Computed values

According to PBEsol, Ag2RaSe4Si (I222, orthorhombic) has a shear sound speed (polycrystalline) of 1.470 km/s and a Debye temperature Θ_D from the average sound velocity of 165.4 K.
At the SevenNet-l3i5 (machine-learned potential) level, a Hg(Ga) center (site 2 of 2) in Ga3V (I4/mmm, tetragonal) (substitution level 1/27) shows a ΔE_sub of 1.2 eV.